Computed values

gaseous GaMe3(NCMe), name: (acetonitrile)trimethylgallium / r2SCAN-D4//ωB97X-D3(BJ) (remark: not checked against measurements) / vertical ionization energy: 8.18 eV / adiabatic ionization energy: 7.29 eV / adiabatic electron affinity: 0.36 eV / anion vertical detachment energy: 1.76 eV
HBr* on W(110) / detailed balance with unit sticking on r2SCAN+rVV10//rev-vdW-DF2 (remark: the same calculation in rev-vdW-DF2 missed its lab check on binding energies) / log10 of the desorption rate constant in s⁻¹ (200 °C): 9.3 / log10 of the desorption rate constant in s⁻¹ (300 °C): 10.1 / log10 of the desorption rate constant in s⁻¹ (400 °C): 10.7
the 180° domain wall on (31-40) in wurtzite AlN, an IDB* with a kink every 3½ cells, whose step moves those kinks, at +1% biaxial strain across the polar axis / DFT (PBEsol) (remark: not checked against measurements) / wall energy: 266.3 mJ/m² / barrier for the whole wall to move one step: 120.2 mJ/m² / change in polarization across the wall: 257.5 μC/cm²
dissociation of MoO2Br* into MoO2* and Br* on Si-terminated hexagonal MoSi2(10-11) / optB88-vdW//rev-vdW-DF2 (remark: this method puts whole depositions too far uphill; the surface itself rearranges) / reaction energy (each species adsorbed separately): -0.13 eV
the gas-phase reaction Bi(tBu)3 → Bi(tBu)2 + tBu / ωB97M(2)//PBE0-D3(BJ) (remark: not checked against measurements) / bond dissociation enthalpy at 298 K: 177.3 kJ/mol
amorphous SiO2 with 4.1 OH/nm², reaction OH* + BuNH2 → C4H10N* + H2O (BuNH2 = butylamine), 1.45 nm² cell / rev-vdW-DF2//r2SCAN+rVV10 (remark: not checked against measurements; one patch of a glass that a learned potential made; the slab has a lower form) / reaction energy (from the separated reactants to the separated products): 0.23 eV / reaction energy (from the separated reactants to the separated products, with the surface annealed): 0.10 eV
a (101) superlattice of rutile TiO2 and SnO2, 2 and 1 cation planes in turn, stress-free, space group P21/c, the ideal rutile cell's axes / PBEsol on r2SCAN+rVV10 geometries (remark: not checked against measurements; the rutile cell can't hold a distortion that may lower it) / mean Born effective charge of O along a: -2.58 e / mean Born effective charge of O along b: -2.62 e / mean Born effective charge of O along c: -3.07 e
OH adsorbed on 4H-SiC(0001), with one OH on each top Si atom, coverage 1.02 per nm², intact / r2SCAN+rVV10 (remark: a self-trapped state could be lower; the gap nearly closes, so it's sensitive to the cell and method; an idealized termination; at best metastable, as a reacted form is lower in r2SCAN+rVV10) / net Bader charge on the adsorbate: -0.68 e / vacuum level shift on adsorption: 0.57 eV / magnitude of the adsorbate's Hirshfeld spin moment: 0.00 μB